Simulation summary

Task: estimate the GAM result for the point defect La_Ba in BaCa2Au2 (Cmc2_1, #36) (1 out of 6).
Answer: electronic density of states near the Fermi level (within about 0.4 eV) 0.941 states/eV per atom

Q: What does r²SCAN give for the point defect V_Co^0 (site 2 of 3) in Co5Ag3 (P2/m, #10) (simulation box of 32 atoms)?
A: The electronic density of states near the Fermi level (within about 0.4 eV) is 0.735 states/eV per atom, the DOS spin polarization near E_F is -65.25 %, the total magnetic moment per cell is 34.91 μB and the maximum local spin moment is 1.993 μB.